Relaxed structures from a DFT study of interstitial O near the interface of SiO2 on GaN(1-100)

They can include metastable forms and reference structures, such as a clean host or a free molecule. Learned potentials proposed many of the starting structures, and made any amorphous part.

A periodic cell (Ga80H4N80O71Si35, charge -2), relaxed in r2SCAN:
270
Lattice="12.7344 0 0 0 10.3688 0 -0.7418 0.9081 25.2844" pbc="T T T"
N 10.876 4.689 0.409
Ga 10.91 2.718 0.582
N 1.387 4.747 0.648
N 4.554 4.865 0.57
Ga 10.93 7.918 0.62
Ga 1.39 8.04 0.637
N 10.858 9.876 0.619
N 1.479 10.027 0.59
Ga 1.405 2.792 0.659
N 7.687 4.62 0.673
Ga 7.747 8.028 0.655
Ga 4.593 2.905 0.774
Ga 4.55 8.085 0.8
N 4.627 10.037 0.8
Ga 7.74 2.711 0.929
N 7.706 10.004 0.865
Ga 12.526 0.234 1.483
Ga 9.323 5.365 1.535
Ga 12.476 5.418 1.467
N 12.519 2.185 1.554
Ga 6.154 5.444 1.625
Ga 2.962 5.484 1.579
N 9.338 7.313 1.597
N 6.167 7.388 1.641
N 12.535 7.37 1.575
Ga 9.357 0.212 1.702
Ga 2.995 0.298 1.683
N 2.986 2.248 1.657
N 9.41 2.157 1.706
N 2.929 7.427 1.665
Ga 6.157 0.284 1.81
N 6.113 2.222 1.799
N 12.513 4.786 3.333
N 12.541 9.974 3.35
Ga 12.524 2.826 3.405
N 2.979 4.818 3.411
N 9.355 4.778 3.396
Ga 9.36 7.974 3.443
Ga 12.533 8.008 3.415
Ga 9.386 2.827 3.509
Ga 2.976 2.865 3.49
N 6.156 4.814 3.458
Ga 2.953 8.033 3.496
Ga 6.173 8.012 3.486
N 9.365 9.933 3.496
N 2.982 9.992 3.477
Ga 6.16 2.866 3.585
N 6.163 9.962 3.571
Ga 1.361 5.435 4.339
Ga 10.955 5.423 4.344
Ga 7.783 0.24 4.43
Ga 10.976 0.228 4.368
Ga 1.366 0.256 4.361
Ga 4.559 0.262 4.437
N 1.37 2.212 4.359
N 4.551 2.215 4.429
N 7.785 2.199 4.418
N 10.975 2.185 4.39
Ga 7.775 5.43 4.375
Ga 4.557 5.453 4.389
N 1.364 7.387 4.381
N 4.564 7.397 4.377
N 7.766 7.373 4.372
N 10.961 7.372 4.358
Ga 1.38 2.845 6.216
Ga 10.966 2.838 6.234
N 1.381 4.798 6.177
N 4.579 4.804 6.213
N 7.781 4.793 6.204
N 10.96 4.792 6.183
Ga 1.389 8.02 6.235
Ga 4.583 8.028 6.227
Ga 7.767 8.019 6.217
Ga 10.971 8.01 6.218
N 1.391 9.98 6.185
N 4.577 9.979 6.236
N 7.777 9.972 6.236
N 10.972 9.968 6.194
Ga 7.789 2.843 6.259
Ga 4.575 2.854 6.262
Ga 2.977 0.256 7.136
N -0.192 2.197 7.143
N 2.975 2.208 7.121
N 6.185 2.204 7.139
Ga 2.969 5.438 7.144
Ga 6.187 5.436 7.141
N 3.001 7.388 7.115
N 6.172 7.388 7.134
N 9.359 7.376 7.079
Ga 6.177 10.616 7.147
Ga 9.382 10.62 7.134
N 9.378 2.205 7.158
Ga -0.196 5.435 7.17
Ga 9.381 5.427 7.158
N -0.183 7.383 7.153
Ga -0.184 10.606 7.151
Ga 9.362 8.027 8.917
N 3.009 9.983 8.94
N 9.369 9.987 8.941
Ga 6.202 2.849 8.984
Ga -0.194 2.851 8.994
Ga 2.986 2.852 8.965
Ga 9.389 2.851 9.024
N -0.192 4.801 9
N 2.977 4.798 8.963
N 6.201 4.798 8.965
N 9.393 4.791 8.984
Ga 3.03 8.032 8.975
Ga 6.178 8.02 8.996
N -0.174 9.958 8.96
N 6.182 9.972 8.955
Ga -0.158 7.989 9.052
N 1.407 2.177 9.843
N 4.602 2.189 9.842
N 7.787 7.364 9.838
N 10.896 7.378 9.795
N 7.776 2.213 9.931
N 10.968 2.203 9.933
Ga 4.582 5.44 9.868
Ga 7.809 5.409 9.923
N 1.511 7.404 9.889
N 4.597 7.392 9.944
Ga 1.419 10.582 9.899
Ga 4.586 10.598 9.887
Ga 7.776 10.627 9.863
Ga 10.973 10.615 9.879
Ga 10.983 5.445 10.03
Ga 1.375 5.476 9.986
Ga 1.415 2.856 11.649
Ga 7.836 8.024 11.644
Ga 4.595 2.849 11.65
N 4.612 4.801 11.667
Ga 10.985 7.995 11.671
N 1.465 9.922 11.692
N 10.952 9.947 11.661
N 4.585 9.951 11.693
N 7.766 9.972 11.655
Ga 7.773 2.84 11.801
Ga 11.011 2.855 11.813
N 1.423 4.786 11.771
N 7.816 4.777 11.771
N 10.932 4.765 11.846
Ga 4.612 8.013 11.83
Ga 1.416 7.998 11.869
N -0.186 7.145 12.035
N 3.014 2.196 12.51
N -0.104 2.015 12.583
N 9.377 2.131 12.644
Ga 6.193 5.38 12.639
N 6.301 7.335 12.597
N 9.378 7.416 12.65
Ga -0.168 10.404 12.638
Ga 6.177 10.54 12.636
Ga 9.378 10.569 12.581
N 6.145 2.136 12.699
Ga 3.018 5.406 12.667
Ga 3 10.584 12.687
Ga 9.398 5.432 12.796
Ga -0.103 5.559 13.045
N 3.179 7.365 13.082
H 9.383 2.406 13.629
O -0.168 9.352 14.108
Si 0.09 2.603 14.213
Si 2.969 2.832 14.15
O -0.324 4.122 14.22
O 2.985 4.418 14.169
O 6.043 4.405 14.173
Si 6.42 7.972 14.243
O 6.123 9.545 14.169
O 9.269 9.761 14.183
H 2.947 10.225 14.16
Si 5.824 2.83 14.301
Si 9.315 8.159 14.272
O 9.241 5.09 14.602
O 0.274 6.66 14.586
O 1.591 2.26 14.777
O 4.354 2.319 14.815
O 5.253 7.085 14.942
Si 3.668 7.485 14.858
O 7.876 7.642 14.889
Si 12.257 8.012 14.958
O 11.824 1.676 15.094
O 10.624 7.698 15.062
O 6.782 2.172 15.399
O 3.753 8.889 15.735
O 2.841 6.462 15.799
Si 9.288 4.651 16.134
O 10.191 3.318 16.257
Si 11.327 2.243 16.507
O -0.089 8.42 16.496
O 7.864 4.127 16.718
Si 7.242 2.654 16.864
O 8.145 1.378 17.242
O -0.176 2.936 17.293
O 9.778 5.696 17.286
Si 3.705 9.121 17.343
O 10.761 1.021 17.4
Si 2.607 6.372 17.395
O 2.483 10.184 17.503
O 1.049 6.422 17.828
Si 0.037 7.699 17.909
O 6.147 2.835 18.032
O 3.33 7.691 18.009
O 3.295 5.06 18.064
Si 9.355 0.973 18.184
O 4.983 9.586 18.275
O 11.385 7.255 18.572
Si 10.052 6.387 18.71
O 9.184 9.854 18.721
Si 0.272 2.623 18.805
Si 1.524 10.134 18.803
O 0.633 1.07 18.946
O 0.617 8.819 18.918
O 1.497 3.543 19.19
O 8.814 7.338 19.158
O 3.993 2.796 19.349
Si 2.991 4.056 19.298
O 9.344 2.087 19.369
Si 5.58 2.543 19.503
O 11.823 2.974 19.831
Si 8.601 8.805 19.784
Si 5.611 9.821 19.782
O 5.895 1.034 19.948
O 10.303 5.402 19.99
O 7.018 9.043 19.981
O 2.551 10.036 20.032
Si 10.514 2.303 20.465
O 6.198 3.488 20.681
O 3.108 4.771 20.737
O 3.188 7.345 20.733
O 10.925 0.828 20.952
Si 3.109 8.933 21.05
O 4.687 9.36 21.058
O 8.069 5.259 21.238
O 5.427 5.956 21.153
O 9.459 8.996 21.171
Si 9.654 4.935 21.392
Si 3.814 6.033 21.407
Si 6.541 4.823 21.52
O 9.925 3.34 21.558
O 12.061 8.899 21.813
Si 10.72 9.827 21.782
O 2.042 8.98 22.252
O 10.311 5.643 22.733
Si 0.561 9.204 22.845
O 3.445 5.959 23.002
O 6.472 4.698 23.147
O 0.322 10.805 23.131
O 10.514 10.373 23.289
O 2.644 0.894 23.804
O 8.222 11.067 23.785
O 8.233 6.518 23.886
O 5.442 11.118 23.863
Si 9.838 6.411 24.094
O 5.614 6.887 24.129
Si 1.105 1.263 24.247
Si 6.83 5.848 24.227
O 0.484 8.361 24.214
Si 9.761 1.02 24.26
O 0.787 2.827 24.342
Si 4.015 6.69 24.318
O 10.376 7.887 24.332
O 10.132 2.579 24.35
H 7.103 8.743 24.432
Si 6.88 1.205 24.516
Si 4.036 1.324 24.477
O 4.066 2.921 24.513
O 3.464 8.17 24.502
O 7.001 2.779 24.631
H 0.671 6.014 24.973

A periodic cell (Ga80H4N80O71Si35, charge -1, net moment 1 μB), relaxed in r2SCAN:
270
Lattice="12.7344 0 0 0 10.3688 0 -0.7418 0.9081 25.2844" pbc="T T T"
N 10.889 4.691 0.39
Ga 10.918 2.722 0.585
N 4.57 4.853 0.618
Ga 10.94 7.927 0.64
Ga 1.401 8.049 0.614
N 1.478 10.039 0.602
Ga 1.417 2.799 0.692
N 7.699 4.611 0.672
N 1.403 4.752 0.668
Ga 7.747 8.021 0.687
N 10.861 9.884 0.654
Ga 4.603 2.894 0.805
Ga 4.56 8.072 0.815
N 4.635 10.025 0.825
Ga 7.744 2.705 0.948
N 7.711 9.995 0.894
Ga 12.533 0.238 1.502
Ga 9.336 5.36 1.528
Ga 12.484 5.422 1.463
N 12.523 2.19 1.573
Ga 6.172 5.433 1.646
Ga 2.973 5.487 1.603
N 9.348 7.31 1.618
N 12.553 7.375 1.583
Ga 9.36 0.212 1.727
Ga 3 0.29 1.698
N 2.996 2.241 1.687
N 9.419 2.157 1.721
N 2.929 7.429 1.679
N 6.171 7.378 1.683
Ga 6.163 0.273 1.838
N 6.123 2.212 1.832
N 12.523 4.789 3.342
Ga 12.531 2.826 3.418
N 2.992 4.816 3.436
N 9.365 4.777 3.403
Ga 12.548 8.007 3.426
N 12.551 9.972 3.374
Ga 9.395 2.825 3.521
Ga 2.989 2.86 3.511
N 6.171 4.808 3.486
Ga 2.961 8.031 3.513
Ga 6.18 8.004 3.528
Ga 9.37 7.97 3.464
N 9.373 9.929 3.523
N 2.99 9.988 3.5
Ga 6.171 2.859 3.611
N 6.173 9.954 3.607
Ga 1.371 5.433 4.347
Ga 10.965 5.42 4.347
Ga 10.986 0.224 4.385
Ga 1.375 0.253 4.378
N 1.378 2.21 4.38
N 7.799 2.192 4.444
N 10.984 2.182 4.41
Ga 4.569 5.448 4.41
Ga 7.79 5.425 4.391
N 1.373 7.384 4.414
N 4.562 7.394 4.426
N 7.784 7.37 4.42
N 10.975 7.37 4.386
Ga 7.795 0.232 4.458
Ga 4.565 0.254 4.463
N 4.56 2.209 4.46
Ga 1.395 2.841 6.228
Ga 10.975 2.833 6.245
N 1.396 4.796 6.192
N 4.591 4.803 6.243
N 7.794 4.79 6.227
N 10.969 4.789 6.195
Ga 10.986 8.009 6.241
N 1.402 9.977 6.211
N 10.986 9.964 6.22
Ga 4.586 2.849 6.285
Ga 7.802 2.837 6.277
Ga 1.4 8.021 6.261
Ga 4.579 8.022 6.278
Ga 7.791 8.013 6.267
N 4.581 9.973 6.272
N 7.794 9.965 6.274
N -0.18 2.194 7.159
N 2.984 2.202 7.151
N 6.198 2.202 7.165
N 9.393 2.195 7.183
Ga -0.184 5.428 7.162
Ga 2.981 5.436 7.156
Ga 6.201 5.432 7.166
Ga 9.39 5.423 7.165
N -0.17 7.381 7.205
N 2.986 7.389 7.202
N 6.182 7.383 7.173
N 9.397 7.376 7.159
Ga -0.171 10.607 7.165
Ga 2.984 10.616 7.167
Ga 6.187 10.613 7.167
Ga 9.4 10.608 7.164
Ga -0.176 2.842 8.996
Ga 3.005 2.846 8.985
Ga 9.395 2.84 9.034
Ga 6.216 2.851 9.004
N -0.176 4.796 8.993
N 2.992 4.801 8.983
N 6.217 4.802 8.997
N 9.395 4.788 8.995
Ga 6.189 8.019 9.025
Ga 9.413 8.013 9.003
N -0.155 9.962 8.988
N 3.004 9.974 8.985
N 6.192 9.97 8.979
N 9.399 9.971 8.987
Ga -0.14 8.011 9.073
Ga 2.999 8.027 9.07
N 1.418 2.188 9.876
N 4.616 2.191 9.87
N 10.986 2.191 9.941
Ga 4.602 5.444 9.896
N 7.809 7.365 9.876
Ga 1.43 10.592 9.937
Ga 4.598 10.598 9.909
Ga 7.783 10.631 9.877
Ga 10.996 10.608 9.911
N 7.792 2.218 9.954
Ga 7.822 5.408 9.974
Ga 10.971 5.399 9.984
Ga 1.403 5.45 9.957
N 4.596 7.396 9.991
N 10.99 7.363 9.96
N 1.448 7.399 10.073
Ga 1.432 2.9 11.667
Ga 4.62 2.866 11.675
N 4.616 4.817 11.691
Ga 7.831 8.03 11.673
N 1.461 9.928 11.739
N 4.596 9.953 11.715
N 7.772 9.982 11.665
N 11.003 9.956 11.721
Ga 7.792 2.882 11.822
Ga 11.022 2.851 11.792
N 7.855 4.808 11.817
N 10.948 4.763 11.792
N 1.381 4.852 11.767
Ga 11 8.003 11.79
Ga 4.632 8.016 11.872
Ga 1.469 8.01 12.013
N 3.023 2.218 12.522
N -0.081 2.107 12.627
N 9.405 2.167 12.639
Ga 9.379 10.617 12.56
N 6.171 2.154 12.721
Ga 3.019 5.378 12.694
Ga 6.229 5.38 12.694
N 6.308 7.348 12.652
N 9.367 7.481 12.709
Ga -0.13 10.525 12.676
Ga 3.026 10.608 12.703
Ga 6.192 10.564 12.654
Ga -0.286 5.403 12.917
N -0.169 7.39 12.882
Ga 9.451 5.469 13.041
N 3.162 7.347 13.136
H 9.409 2.416 13.632
Si 2.999 2.801 14.187
O 2.977 4.387 14.193
O 5.87 4.414 14.189
O 6.088 9.581 14.19
O 9.172 9.904 14.192
H 2.967 10.241 14.168
Si 0.192 2.654 14.275
Si 5.827 2.833 14.327
O 0.114 4.232 14.29
O 10.99 5.703 14.272
Si 6.419 8.018 14.288
Si 9.258 8.31 14.282
O -0.086 9.642 14.277
Si 12.221 8.113 14.5
O 8.551 5.034 14.633
O 1.65 2.166 14.831
O 4.377 2.258 14.833
Si 3.684 7.462 14.906
O 5.276 7.12 15.002
O 7.879 7.758 14.959
O 10.66 7.966 14.99
O 11.809 1.848 15.097
O 6.826 2.238 15.425
O 0.221 7.368 15.729
O 3.676 8.903 15.697
O 2.93 6.416 15.885
O 10.005 3.396 16.041
Si 9.007 4.678 16.128
Si 11.12 2.339 16.457
Si 7.073 2.664 16.962
O 7.744 4.114 16.986
O 10.501 1.019 17.149
O 9.614 5.76 17.184
Si 0.09 7.531 17.345
Si 3.857 9.186 17.291
O 12.214 3.025 17.424
O 7.902 1.396 17.489
Si 2.798 6.415 17.51
O 0.37 9.107 17.586
O 2.752 10.33 17.611
O 1.241 6.549 17.934
O 5.831 2.823 17.973
O 3.563 7.755 18.015
O 5.245 9.652 18.015
O 11.461 7.202 18.132
Si 9.282 1.072 18.199
O 3.443 5.125 18.251
Si 1.369 10.054 18.406
Si 10.076 6.477 18.546
O 0.637 1.058 18.765
Si 0.244 2.615 18.781
O 1.531 3.533 18.897
O 9.161 10.032 18.91
O 8.923 7.503 19.052
O 9.574 2.297 19.22
Si 2.956 4.041 19.368
Si 5.526 2.534 19.527
O 3.934 2.776 19.582
Si 5.606 9.843 19.609
O 1.776 9.236 19.721
Si 8.574 8.865 19.833
O 5.932 1.027 19.912
O 10.344 5.557 19.887
O 6.957 9.01 20.008
O 12.038 2.909 20.053
Si 10.576 2.393 20.485
O 4.314 9.488 20.545
O 6.309 3.462 20.62
O 2.878 4.701 20.84
O 3.139 7.23 20.831
Si 2.858 8.806 20.818
O 10.74 0.892 21.025
O 8.053 5.377 21.12
O 5.31 5.798 21.18
O 9.412 8.98 21.244
Si 9.654 5.08 21.283
O 9.928 3.489 21.479
Si 6.572 4.809 21.477
Si 3.71 5.902 21.498
O 12.052 8.992 21.773
Si 10.667 9.858 21.819
O 2.054 9.138 22.174
O 10.287 5.763 22.654
Si 0.568 9.296 22.799
O 6.607 4.675 23.106
O 3.386 5.86 23.097
O 0.311 10.888 23.12
O 10.526 10.352 23.35
O 2.64 0.905 23.841
O 8.226 11.057 23.817
O 8.237 6.566 23.913
O 5.443 11.1 23.883
Si 9.846 6.445 24.07
O 5.602 6.815 24.095
Si 6.858 5.827 24.214
O 0.521 8.437 24.164
Si 9.764 1.018 24.292
Si 1.105 1.297 24.263
O 10.135 2.579 24.357
O 0.803 2.862 24.369
Si 4.011 6.648 24.353
O 10.407 7.904 24.354
Si 6.879 1.193 24.54
Si 4.041 1.317 24.501
O 4.088 2.914 24.543
O 3.478 8.137 24.524
H 7.046 8.72 24.464
O 6.987 2.768 24.654
H 0.699 5.996 24.986

A periodic cell (Ga80H4N80O71Si35), relaxed in r2SCAN:
270
Lattice="12.7344 0 0 0 10.3688 0 -0.7418 0.9081 25.2844" pbc="T T T"
N 10.898 4.682 0.413
Ga 10.918 2.71 0.584
N 4.579 4.829 0.626
Ga 10.941 7.914 0.625
Ga 1.403 8.033 0.613
N 10.866 9.869 0.627
N 1.481 10.023 0.595
Ga 1.415 2.786 0.676
N 7.716 4.592 0.693
N 1.405 4.737 0.66
Ga 7.754 8.001 0.669
Ga 4.607 2.874 0.794
Ga 4.561 8.051 0.791
N 4.636 10.005 0.81
Ga 7.747 2.682 0.936
N 7.714 9.97 0.882
Ga 12.532 0.223 1.482
Ga 9.344 5.347 1.535
Ga 12.489 5.41 1.46
N 12.524 2.173 1.562
Ga 6.18 5.417 1.642
Ga 2.975 5.47 1.588
N 9.353 7.294 1.609
N 12.552 7.361 1.575
Ga 9.362 0.193 1.705
Ga 3.002 0.273 1.682
N 9.42 2.137 1.715
N 2.995 2.223 1.671
N 2.934 7.411 1.667
N 6.175 7.36 1.663
Ga 6.164 0.252 1.818
N 6.126 2.19 1.819
N 12.517 4.773 3.336
Ga 12.523 2.811 3.401
N 2.984 4.799 3.425
N 9.359 4.76 3.406
Ga 9.362 7.957 3.446
Ga 12.539 7.994 3.409
N 12.54 9.958 3.359
Ga 2.982 2.844 3.49
Ga 9.386 2.808 3.507
N 6.167 4.789 3.479
Ga 2.957 8.015 3.492
Ga 6.176 7.989 3.501
N 9.364 9.914 3.507
N 2.982 9.971 3.487
Ga 6.165 2.841 3.591
N 6.164 9.936 3.591
Ga 1.364 5.418 4.324
Ga 10.957 5.407 4.33
Ga 1.365 0.239 4.353
Ga 4.558 0.238 4.439
Ga 7.783 0.216 4.434
Ga 10.975 0.211 4.362
N 1.371 2.194 4.362
N 4.554 2.192 4.441
N 7.789 2.174 4.432
N 10.976 2.167 4.396
Ga 4.565 5.432 4.385
Ga 7.781 5.41 4.376
N 1.366 7.369 4.393
N 4.561 7.377 4.403
N 7.776 7.354 4.403
N 10.966 7.355 4.372
Ga 1.378 2.827 6.199
Ga 10.953 2.819 6.22
N 1.379 4.782 6.176
N 4.584 4.785 6.22
N 7.775 4.774 6.216
N 10.948 4.774 6.183
Ga 1.383 8.008 6.227
Ga 4.574 8.009 6.241
Ga 7.772 8 6.24
Ga 10.963 7.998 6.213
N 1.382 9.964 6.193
N 10.96 9.952 6.203
Ga 4.573 2.833 6.255
Ga 7.78 2.821 6.254
N 4.565 9.958 6.254
N 7.769 9.95 6.255
N -0.2 2.182 7.134
N 2.969 2.187 7.121
Ga -0.204 5.417 7.125
Ga 2.976 5.423 7.108
Ga 6.184 5.418 7.143
Ga 9.367 5.411 7.136
N 9.374 7.362 7.14
Ga -0.195 10.596 7.131
Ga 2.965 10.603 7.134
Ga 6.166 10.598 7.148
Ga 9.371 10.595 7.133
N 6.179 2.186 7.153
N 9.369 2.182 7.164
N -0.19 7.368 7.174
N 2.978 7.374 7.155
N 6.168 7.369 7.16
Ga 2.986 2.83 8.941
N 2.993 4.784 8.937
Ga -0.21 2.831 8.957
Ga 6.186 2.832 8.983
Ga 9.352 2.826 9.002
N -0.208 4.788 8.97
N 6.196 4.785 8.986
N 9.36 4.775 8.977
Ga -0.174 8.006 9.023
Ga 2.995 8.019 8.997
Ga 6.168 8.007 9.002
Ga 9.376 8.007 8.971
N -0.199 9.955 8.962
N 2.976 9.964 8.961
N 6.158 9.957 8.97
N 9.351 9.961 8.961
N 1.391 2.167 9.82
N 4.583 2.18 9.854
N 7.758 2.201 9.947
N 10.946 2.19 9.909
Ga 1.407 5.444 9.854
Ga 4.584 5.433 9.868
Ga 7.79 5.397 9.942
Ga 10.933 5.409 9.926
N 7.785 7.351 9.878
N 10.955 7.362 9.93
Ga 1.391 10.58 9.888
Ga 4.563 10.589 9.891
Ga 7.747 10.611 9.867
Ga 10.943 10.602 9.865
N 1.441 7.391 9.976
N 4.568 7.384 9.96
Ga 1.415 2.843 11.598
N 1.431 4.792 11.648
Ga 4.576 2.844 11.654
Ga 10.945 2.825 11.747
N 4.591 4.801 11.678
Ga 7.789 8.014 11.675
N 1.395 9.95 11.718
N 4.535 9.957 11.711
N 7.723 9.96 11.665
N 10.921 9.961 11.675
Ga 7.732 2.83 11.811
N 7.816 4.774 11.812
N 10.895 4.766 11.769
Ga 4.588 8.02 11.828
Ga 10.932 8.024 11.754
Ga 1.499 8.03 11.868
N 2.977 2.232 12.515
N -0.153 7.257 12.535
N -0.145 2.141 12.569
N 9.352 2.136 12.636
Ga -0.171 5.304 12.601
Ga 2.999 5.425 12.64
N 6.247 7.318 12.621
Ga -0.217 10.547 12.614
Ga 9.322 10.574 12.587
N 6.109 2.133 12.718
Ga 6.168 5.361 12.668
N 9.349 7.413 12.72
Ga 6.138 10.536 12.657
Ga 2.966 10.624 12.699
Ga 9.378 5.422 12.854
N 3.085 7.393 13.055
H 9.39 2.412 13.619
O 0.067 7.205 13.998
O -0.133 4.366 14.15
Si 0.059 2.785 14.19
Si 2.922 2.888 14.155
O 6.074 4.388 14.212
O 2.946 4.479 14.158
O 6.045 9.528 14.179
O 9.092 9.783 14.185
O 12.242 9.751 14.22
H 2.82 10.281 14.167
Si 5.794 2.818 14.334
Si 6.307 7.953 14.269
Si 9.168 8.192 14.323
O 9.499 5.028 14.645
O 1.523 2.336 14.759
O 4.296 2.364 14.818
O 5.104 7.084 14.936
Si 3.535 7.553 14.878
O 7.763 7.596 14.915
Si 12.03 8.346 14.921
O 11.653 2.028 15.037
O 10.498 7.846 15.162
O 6.699 2.083 15.422
O 3.662 8.998 15.66
O 2.614 6.613 15.828
Si 9.532 4.667 16.218
O 0.051 8.147 16.288
Si 11.44 2.361 16.601
O 8.327 3.665 16.562
O 10.865 3.857 16.68
Si 7.27 2.519 16.862
O 10.514 1.191 17.188
O 0.135 2.348 17.343
O 9.438 5.859 17.316
Si 3.71 9.271 17.28
O 7.89 1.138 17.404
Si 2.617 6.571 17.474
O 2.441 10.278 17.487
O 3.569 7.79 17.923
Si -0.064 7.875 17.863
O 6.258 3.081 17.981
O 3.276 5.227 18.072
O 1.147 6.819 18.124
O 5.01 9.823 18.106
Si 9.273 0.961 18.183
O 11.295 7.293 18.398
O 0.066 9.371 18.469
Si 9.956 6.467 18.719
O 9.329 9.844 18.752
Si 1.431 10.173 18.757
Si 0.448 2.565 18.912
O 1.472 3.757 19.122
O 4.022 2.914 19.18
O 9.326 2.093 19.347
Si 3.006 4.163 19.265
O 8.764 7.4 19.281
Si 5.611 2.693 19.412
O 1.112 1.206 19.46
Si 5.596 9.987 19.64
O 11.828 2.937 19.679
O 2.211 9.227 19.746
O 5.921 1.18 19.824
Si 8.587 8.896 19.829
O 6.997 9.204 19.913
O 10.345 5.476 19.957
Si 10.536 2.316 20.406
O 6.213 3.551 20.652
O 3.194 4.732 20.757
O 4.525 9.583 20.809
O 10.955 0.862 20.933
O 3.322 7.281 20.946
Si 3.083 8.853 21.002
O 8.136 5.262 21.229
O 9.424 9.086 21.225
O 5.505 5.958 21.257
Si 9.725 4.974 21.37
O 10.024 3.383 21.501
Si 6.625 4.822 21.549
Si 3.903 5.933 21.53
O 12.09 8.949 21.78
Si 10.74 9.874 21.783
O 2.098 9.147 22.234
O 10.356 5.67 22.727
Si 0.593 9.266 22.818
O 3.492 5.783 23.104
O 0.32 10.854 23.128
O 6.587 4.654 23.171
O 10.549 10.402 23.294
O 2.645 0.906 23.831
O 8.232 11.03 23.801
O 8.265 6.53 23.912
O 5.447 11.076 23.873
Si 9.872 6.418 24.095
Si 6.876 5.824 24.247
O 5.634 6.831 24.152
O 0.529 8.396 24.173
Si 9.766 1.018 24.267
Si 1.109 1.284 24.256
O 10.417 7.891 24.341
O 10.117 2.582 24.354
O 0.794 2.846 24.355
Si 4.041 6.615 24.366
H 7.091 8.712 24.446
Si 6.885 1.164 24.526
Si 4.05 1.305 24.488
O 4.105 2.9 24.534
O 3.47 8.094 24.51
O 7.003 2.736 24.65
H 0.695 5.988 24.979
